{"compound": "V3CrAl2C2", "space_group": "P3m1", "system": "(11-20) surface, 4.3 Å film", "method": "r²SCAN", "average DOS within approximately ±0.2 eV of the Fermi level [states/eV per atom]": 0.477}
{"compound": "MgLaSn2", "space_group": "I-42m, #121", "system": "cadmium substitutional on magnesium, 1 of 8 replaced", "method": "r²SCAN", "ΔE_sub [eV]": 0.31}
{"compound": "BaRu2O6", "space_group": "Pbam, #55", "system": "(100) slab, 9.0 Å thick", "method": "r2SCAN+D3(BJ)-ATM", "average DOS within approximately ±0.2 eV of the Fermi level [states/eV per atom]": 0.501}
{"compound": "Ag2CdP2S6", "system": "sheet", "method": "HSE06", "valence band maximum below the vacuum level [eV]": 6.76}
{"compound": "pyrite iridium oxide", "system": "fluorine substitutional on oxygen, 1 of 16 replaced", "method": "r²SCAN", "ΔE_sub [eV]": -0.05}
{"compound": "NbPt2Al5", "space_group": "Fmmm, #69", "method": "PET-OMat-S (machine-learned potential)", "V/N [Å^3/atom]": 15.6}
{"compound": "MgHfZn", "system": "(100) surface slab, ~8 Å thick, outermost Mg replaced by In", "method": "r²SCAN", "average DOS within approximately ±0.2 eV of the Fermi level [states/eV per atom]": 0.710}
{"compound": "Co3CuAl2", "space_group": "P4mm, #99", "system": "neutral vacancy on the aluminum sublattice (next to 4 Al, 6 Co and 4 Cu), calculated in a cell of 24 atoms", "method": "MS0", "remark": "doubtful", "net spin magnetic moment per cell [μ_B]": 16.88}
{"compound": "MnFe4PtNi2", "space_group": "Cm", "system": "(010) surface, 6.8 Å film", "method": "PBEsol", "E_surf [J m⁻²]": 2.42}
{"compound": "Zr3Ti3GeSi2", "space_group": "P-62m, #189", "system": "(10-10) slab, 12.2 Å thick", "method": "PBEsol", "vacuum work function [eV]": 3.70}
{"compound": "ordered In0.4Al0.6P0.6Sb0.4", "space_group": "R3m, #160", "system": "(11-20) slab, 8.3 Å thick", "method": "r²SCAN", "CBM depth below vacuum [eV]": 4.01}
{"compound": "La3Ni3Au3Sn5Sb", "space_group": "P1, #1", "system": "near pair", "method": "BLYP", "average DOS within approximately ±0.4 eV of the Fermi level [states/eV per atom]": 0.437}
{"compound": "PbHgZn2Te4", "space_group": "Pmm2", "system": "neutral Te interstitial, 32-atom cell, from the pure elements", "method": "HSE06", "remark": "doubtful: it includes the strain energy of another functional's geometry", "formation energy [eV]": 0.78}
{"compound": "Fe2Pt4Pd3", "space_group": "C2/m, #12", "system": "(100) slab, 8.2 Å thick", "method": "EV93", "theoretical electronic band gap [eV]": 0.00}
{"compound": "HfTa2SnSe8", "space_group": "P2/m, #10", "system": "2D form, 1 layer thick", "method": "r2SCAN+rVV10", "formation energy per atom [eV atom⁻¹]": -0.86}
{"compound": "CaRh2Al2", "space_group": "P4/mbm, #127", "system": "(100) slab, 11.1 Å thick", "method": "r²SCAN", "theoretical electronic band gap [eV]": 0.00}
{"compound": "In2AlAs2Sb", "space_group": "I-4m2", "method": "r²SCAN", "formation energy per atom [eV atom⁻¹]": -0.37}
{"compound": "MgLa2MnO6", "space_group": "R-3, #148", "system": "lithium substitutional on magnesium, 1 of 4 replaced", "method": "r2SCAN+rVV10", "net spin magnetic moment per cell [μ_B]": 11, "max. atomic spin moment ms [μ_B]": 2.515}
{"compound": "TiSnSe4", "space_group": "P2/c, #13", "system": "2D form, thickness of 2 layers", "method": "r²SCAN", "valence band maximum below the vacuum level [eV]": 6.04}
{"compound": "chalcopyrite copper gallium telluride", "system": "platinum substitutional on copper, 1 of 8 replaced", "method": "SevenNet-0 (machine-learned potential)", "ΔE_sub [eV]": -0.12}
{"compound": "ordered Hf1.5Zr0.5Fe2Cu", "space_group": "P1, #1", "method": "r2SCAN+rVV10", "V/N [Å^3/atom]": 15.0}
{"compound": "silver indium selenide", "space_group": "R3m, #160", "system": "(11-20) slab, 8.6 Å thick", "method": "HSE06", "remark": "doubtful: this k-mesh is coarse for a metal", "valence band maximum below the vacuum level [eV]": 6.07}
{"compound": "Sc3Zr3FeBi2", "space_group": "P-62m, #189", "system": "tungsten substitutional on zirconium, x_W = 11.1%", "method": "r²SCAN", "a-axis length [Å]": 7.809, "c-axis lattice parameter [Å]": 3.845, "volume change per atom [%]": -0.684}
{"compound": "VZn3Pt5", "space_group": "Imm2", "method": "r²SCAN", "theoretical electronic band gap [eV]": 0.00}